{"compound": "α-AlF3(11-20)", "system": "reaction Al* + F* + HCOOH(g) → Al(HCOO)* + HF(g) at a top Al atom (originally bonded to 5 F), 1.39 nm² cell", "method": "rev-vdW-DF2//r2SCAN+rVV10", "remark": "not checked against measurements", "reaction energy ΔE for taking up the ligand [eV]": -0.77}